First-principles data

transition-state theory on optB88-vdW//r²SCAN+rVV10 predicts that the reaction [C6H6N]* + Ru(dmpd)2 → dmpd* + [C6H6N]Ru(dmpd) (Ru(dmpd)2 = bis(2,4-dimethylpentadienyl)ruthenium) at a full inhibitor layer of aniline (bound by aniline → C6H6N* + ½ H2; 5.4 per nm²) on bare (111) face of copper (at a gas pressure of 10 Pa, in a 1.48 nm² simulation cell) (remark: not checked against measurements; a surface atom is drawn up, over an unknown barrier; an inhibitor lifts off the surface, over an unknown barrier; from a constrained structure, not a true saddle; with estimated vibrations) has a base-10 logarithm of the unimolecular rate constant from the adsorbed state in s⁻¹ at 250 °C of -13.4.
r²SCAN+rVV10 predicts that the reaction Ru(EtCp)2 → C14H17Ru* + H* (by C-H scission; Ru(EtCp)2 = bis(ethylcyclopentadienyl)ruthenium) at a full inhibitor layer of phenol (bound by phenol → C6H5O* + ½ H2; 2.5 per nm²) on bare Ru(0001) (1.57 nm² cell) (remark: the inhibitors move aside, over an unknown barrier) has a reacting C-H distance at the transition state of 1.57 angstrom, a reacting H-Ru distance at the transition state of 1.68 angstrom and a reacting C-Ru distance at the transition state of 3.26 angstrom.
r²SCAN+rVV10 predicts that tricarbonyl(trimethylenemethane)ruthenium adsorbed on a full inhibitor layer of bis(dimethylamino)dimethylsilane (bound by SiMe2(NMe2)2 + H* → SiC4H12N* + C2H7N; 2.0 per nm²) on native oxide of molybdenum, modeled as amorphous MoO₃ with 4.1 OH per nm² (simulation cell cross-section 1.46 nm²) (remark: not checked against measurements; one patch of a glass that a learned potential made) has a non-dissociative adsorption energy (negative if bound) of -0.56 eV.
rev-vdW-DF2//r²SCAN+rVV10 gives the reaction O-H* + Hf(OiPr)4 → O-Hf(OiPr)3* + iPrOH (Hf(OiPr)4 = tetraisopropoxohafnium) at a full inhibitor layer of aniline (bound by aniline + OH* → C6H6N* + H2O; 4.2 per nm²) on a-HfO₂ (6.7 OH/nm²) (simulation cell cross-section 1.19 nm²) (remark: not checked against measurements; a surface atom is drawn up, over an unknown barrier; an unconfirmed saddle; crowded by its periodic images; one patch of a glass that a learned potential made) a ΔE‡ (from the adsorbed state) of 1.64 eV.
transition-state theory on rev-vdW-DF2//r²SCAN+rVV10 gives the reaction O-H* + Cu(hfac)2 → O-Cu(hfac)* + Hhfac (Cu(hfac)2 = bis(hexafluoroacetylacetonato)copper) at a full inhibitor layer of (dimethylamino)trimethylsilane (bound by SiMe3(NMe2) + H* → SiC3H9* + C2H7N; 0.7 per nm²) on amorphous SiO₂ with a methylated surface, used as a model of SiOCH, having 2.8 Si-CH₃ and 1.4 OH per square nanometer (at a gas pressure of 10 Pa, in a 1.45 nm² simulation cell) (remark: not checked against measurements; crowded by its periodic images; no saddle was found; one patch of a glass that a learned potential made; the products lie above the transition state; the slab may have a lower form; with estimated vibrations) a log10(net TOF / s⁻¹) at 150 °C, without competing reactions of -10.0, a log10(net TOF / s⁻¹) at 250 °C, without competing reactions of -7.5 and a log10(net TOF / s⁻¹) at 350 °C, without competing reactions of -5.9.
transition-state theory on optB88-vdW//r²SCAN+rVV10 predicts that the reaction [C6H6N]* + W(CO)6 → [C6H6N]W(CO)5* + CO at a full inhibitor layer of aniline (bound by aniline → C6H6N* + ½ H2; 4.5 per nm²) on clean TiN(100) (at a gas pressure of 10 Pa, in a 1.78 nm² simulation cell) (remark: not checked against measurements; from a constrained structure, not a true saddle; its electronic state is in doubt; the final products' energy is unknown; with estimated vibrations) has a log10(net TOF / s⁻¹) at 150 °C, without competing reactions of -63.1, a log10(net TOF / s⁻¹) at 250 °C, without competing reactions of -51.4 and a log10(net TOF / s⁻¹) at 350 °C, without competing reactions of -43.5.
optB88-vdW//r²SCAN+rVV10 predicts that the reaction MoO2Cl2 → MoO2Cl* + Cl* at a full inhibitor layer of (dimethylamino)trimethylsilane (bound by SiMe3(NMe2) → SiC5H14N* + ½ H2; 2.0 per nm²) on bare tetragonal W2N(001), of the β-Mo2N type (1.46 nm² cell) (remark: not checked against measurements; its electronic state is in doubt; the slab has a lower form) has a reaction energy before product desorption, relative to the separated reactants of -5.36 eV.
transition-state theory on optB88-vdW//r²SCAN+rVV10 predicts that the reaction [C4H9S]* + Ru(EtCp)2 → EtCp* + [C4H9S]Ru(EtCp) (Ru(EtCp)2 = bis(ethylcyclopentadienyl)ruthenium) at a full inhibitor layer of butanethiol (bound by BuSH + OH* → C4H9S* + H2O; 5.5 per nm²), less one molecule per cell, on hydroxylated wurtzite ZnO(0001), with 5.6 bridging OH per nm² (1.44 nm² cell, gas at 10 Pa) (remark: not checked against measurements; from a constrained structure, not a true saddle; the final products' energy is unknown; the polar slab has an unscreened field; with estimated vibrations) has a log10(net TOF / s⁻¹) at 150 °C, without competing reactions of -57.9, a log10(net TOF / s⁻¹) at 250 °C, without competing reactions of -47.1 and a log10(net TOF / s⁻¹) at 350 °C, without competing reactions of -39.8.
r²SCAN+rVV10 predicts that tricarbonyl(trimethylenemethane)ruthenium adsorbed on a full inhibitor layer of acetylacetone (enol) (bound by Hacac + OH* → C5H7O2* + H2O; 2.5 per nm²) on model Ru native oxide: disordered RuO₂ overlayer on Ru(0001), 3.8 OH per nm² (simulation cell cross-section 1.57 nm²) (remark: one patch of a glass that a learned potential made) has a shortest hydrogen–oxygen distance, from the molecule to an inhibitor of 2.40 angstrom, a vertical distance of the precursor's Ru above the undisturbed layer's highest heavy atom of -0.5 angstrom and a Bader charge of the adsorbate of -0.02 e.
transition-state theory on optB88-vdW//r²SCAN+rVV10 gives the reaction MoCl5 → MoCl4* + Cl* at a full inhibitor layer of octylphosphonic acid (bound by OctPO3H2 → OctPO3H2*; 4.5 per nm²), less one molecule per cell, on a-Al₂O₃ (7.2 OH/nm²) (at a gas pressure of 10 Pa, in a 1.11 nm² simulation cell) (remark: not checked against measurements; an unconfirmed saddle; one patch of a glass that a learned potential made; the reference layer relaxed to a lower form; the slab has a lower form; with estimated vibrations) a base-10 logarithm of the unimolecular rate constant from the adsorbed state in s⁻¹ at 400 °C of -4.4.
transition-state theory on HSE06-D3(BJ)//r²SCAN+rVV10 predicts that the reaction Ru(tmm)(CO)3 → RuC7H6O3* (in which the surface's O-H bond parts; Ru(tmm)(CO)3 = tricarbonyl(trimethylenemethane)ruthenium) on hydroxyl-covered hexagonal La₂O₃(0001) (OH coverage 10.0 nm⁻²) (at a gas pressure of 10 Pa, in a 1.20 nm² simulation cell) (remark: r2SCAN+rVV10 missed its lab check on sticking probabilities; includes a rearrangement of the surface; the product can fall back, so it assumes a further step that takes 1 s; the slab has a lower form; the surface has many forms, and lower ones may exist) has a log10(net TOF / s⁻¹) at 150 °C, without competing reactions of 0.5, a log10(net TOF / s⁻¹) at 250 °C, without competing reactions of -1.9, a log10(net TOF / s⁻¹) at 350 °C, without competing reactions of -4.0 and a log10(net TOF / s⁻¹) at 450 °C, without competing reactions of -5.5.
transition-state theory on r²SCAN+rVV10 gives HfCl4 adsorbed on a full inhibitor layer of (3-aminopropyl)triethoxysilane (bound by APTES → SiC9H22NO3* + H*; 1.7 per nm²), less one molecule per cell, on amorphous Si3N4 with 4.3 NH2 and 4.3 NH per nm² (1.16 nm² cell) (remark: not checked against measurements; one patch of a glass that a learned potential made; the slab has a lower form; with estimated vibrations) an activation energy of non-dissociative desorption at 250 °C (Arrhenius) of 2.36 eV, a log10 of the frequency factor for molecular desorption in s⁻¹ at 250 °C of 18.8, a log10(k_des/s⁻¹) for molecular desorption at 150 °C of -9.3, a log10(k_des/s⁻¹) for molecular desorption at 250 °C of -3.9 and a log10(k_des/s⁻¹) for molecular desorption at 350 °C of -0.3.
rev-vdW-DF2//r²SCAN+rVV10 predicts that the reaction C5H13O2Si* + H2 → C5H14O2Si + H* at a full inhibitor layer of trimethoxy(propyl)silane (bound by Si(nPr)(OMe)3 → SiC5H13O2* + CH2O* + ½ H2; 2.0 per nm²) on bare Mo(110) (1.54 nm² cell) (remark: r2SCAN+rVV10 missed its lab check on layers' densities and losses) has a reaction energy before product desorption, relative to the separated reactants of -0.48 eV, an overall reaction energy, separated reactants to separated products of 1.00 eV and an energy of desorption of the volatile product of 1.48 eV.
optB88-vdW//r²SCAN+rVV10 gives Mo(CO)6 adsorbed on hydroxylated rutile SnO2(110), with 4.7 terminal OH and 4.7 bridging OH per nm² (1.29 nm² cell) (remark: not checked against measurements; sensitive to the slab's thickness) a non-dissociative adsorption energy (negative if bound) of -0.51 eV.
transition-state theory on r²SCAN+rVV10 predicts that the reaction [C4H9S]* + Ru(EtCp)2 → EtCp* + [C4H9S]Ru(EtCp) (Ru(EtCp)2 = bis(ethylcyclopentadienyl)ruthenium) at a full inhibitor layer of butanethiol (bound by BuSH → C4H9S* + ½ H2; 5.3 per nm²), less one molecule per cell, on W(110), with half a layer of O in threefold hollows (2×1) (1.70 nm² cell, gas at 10 Pa) (remark: not checked against measurements; a lower path may exist; from a constrained structure, not a true saddle; the reference layer relaxed to a lower form; with estimated vibrations) has an Arrhenius Ea of the reaction from the adsorbed state at 250 °C of 4.66 eV, a log10 A (s⁻¹), reaction from the adsorbed state, 250 °C of 13.5, a base-10 logarithm of the unimolecular rate constant from the adsorbed state in s⁻¹ at 250 °C of -31.4 and a log10 of the reactive uptake coefficient at 250 °C of -43.2.
RPBE//r²SCAN+rVV10 predicts that the reaction Hf(NMe2)4 → Hf(NMe2)3* + NMe2* (with further changes of bonds; Hf(NMe2)4 = tetrakis(dimethylamido)hafnium) on bare NiSi(010), in the setting Pnma, whose b is the shortest axis (1.13 nm² cell) (remark: not checked against measurements; other bonds change too; the slab has a lower form) has a reaction energy before product desorption, relative to the separated reactants of 0.34 eV.
r²SCAN+rVV10 predicts that the reaction Ru(tmm)(CO)3 → Ru(tmm)(CO)3* (between the inhibitors; Ru(tmm)(CO)3 = tricarbonyl(trimethylenemethane)ruthenium) at a full inhibitor layer of pyridine (bound by pyridine → C5H4N* + ½ H2; 4.2 per nm²), less one molecule per cell, on bare (111) face of platinum (simulation cell cross-section 1.67 nm²) (remark: not checked against measurements; the inhibitors move aside, over an unknown barrier; the top may be a constrained point on the way into the layer) has an apparent activation energy relative to the separated reactants of 0.06 eV and a ΔE‡ (from the adsorbed state) of 0.67 eV.
RPBE//r²SCAN+rVV10 gives the reaction N-H* + MoO2Cl2 → N-MoO2Cl* + HCl on θ-TaN(0001) terminated by a full layer of NH at the next N sites (simulation cell cross-section 0.89 nm²) (remark: not checked against measurements; a structure isn't fully relaxed; its electronic state is in doubt) a reaction energy before product desorption, relative to the separated reactants of -0.04 eV, an overall reaction energy, separated reactants to separated products of -0.04 eV and an energy of desorption of the volatile product of 0.00 eV.
transition-state theory on optB88-vdW//r²SCAN+rVV10 gives the reaction Ru(EtCp)2 → C14H17Ru* + H* (by C-H scission, and then H2O leaves to the gas; Ru(EtCp)2 = bis(ethylcyclopentadienyl)ruthenium) at a full inhibitor layer of 3-hexyne (bound by hexyne + H* → C6H11*; 2.8 per nm²) on Cu2O(100) with 5.6 bridging OH per nm² (a model of copper's native oxide) (1.43 nm² cell, gas at 10 Pa) (remark: not checked against measurements; from a constrained structure, not a true saddle; the highest top is that of the by-product's leaving; with estimated vibrations) an Arrhenius Ea of the reaction from the adsorbed state at 250 °C of 2.35 eV, a base-10 logarithm of the unimolecular rate constant from the adsorbed state in s⁻¹ at 250 °C of -8.6 and a log10 of the reactive uptake coefficient at 250 °C of -18.9.
transition-state theory on optB88-vdW//r²SCAN+rVV10 gives the reaction O-H* + Ru(tmm)(CO)3 → O-Ru(CO)3(tmm·H)* (Ru(tmm)(CO)3 = tricarbonyl(trimethylenemethane)ruthenium) at a full inhibitor layer of butylphosphonic acid (bound by BuPO3H2 → PC4H10O3* + H*; 2.8 per nm²), less one molecule per cell, on wz-CoO(0001) with 5.7 bridging OH nm⁻², as a model of the native oxide on cobalt (at a gas pressure of 10 Pa, in a 1.40 nm² simulation cell) (remark: not checked against measurements; the reference layer relaxed to a lower form; this method nearly closes the oxide's gap; with estimated vibrations) an Arrhenius Ea of the reaction from the adsorbed state at 250 °C of 1.38 eV, a base-10 logarithm of the unimolecular rate constant from the adsorbed state in s⁻¹ at 250 °C of -0.4, a log kb (base 10, backward reaction, s⁻¹) at 250 °C of 2.9 and a log10 of the gross forward rate per site in s⁻¹ at 250 °C, not corrected for the reverse reaction of -3.3.